crystal & case & functional & remark & force on the projectile [eV/Å] & distance from the projectile to the nearest Si atom [Å] & depth of the projectile (below the host's highest atom, negative above it) [Å] & kinetic energy of the projectile [eV] \\
\hline
clean Si(100)-p(2×2) with buckled dimers & one impact of a neutral 25 eV H atom, normal incidence, aimed 0.1 Å from the topmost Si atom, impact parameters 0.10 Å to top-layer Si and 1.82 Å to Si lying 1.4 Å below the top, slab temperature 0 K, at maximum force on the projectile & r2SCAN molecular dynamics & the pseudopotentials make the closest collision's repulsion too low; one trajectory, not a mean & 119.6 & 0.65 & -0.63 & 0.74 \\